First-principles data

r2SCAN run on Ga3BP4 in R3m, -1% [0001] uniaxial strain (remark: doubtful) finished: direction-averaged optical dielectric constant = 9.561, polarization-averaged long-wavelength refractive index = 3.092
MS-PBEl run on Ga2BAs3 in I-4m2, under biaxial strain of -1.5% in the (001) plane finished: volume per atom = 19.4 Å3/atom
r2SCAN-L run on NaTlBa2Br6 in R3 finished: theoretical E_gap = 4.33 eV
PBEsol run on MgCd2O3 in P-3m1, under biaxial strain of +0.75% in the (0001) plane finished: total energy per atom referenced to zero strain = 0.863 meV/atom, mean biaxial stress (tension positive) = 1.740 GPa
rVV10+SOC run on manganese thiogallate (MnGa2S4) in P-3m1 (remark: not the ground state) finished: net magnetic moment μ = 0.70 μB per atom
PBEsol run on Ta2WCN2 in Pm finished: volume per atom = 11.1 Å3/atom
PBEsol run on Hf2NbCN in R3m finished: ΔHf = -1.09 eV/atom
HSE06 run on Ca2PbSb2 in Immm finished: ΔHf = -0.73 eV/atom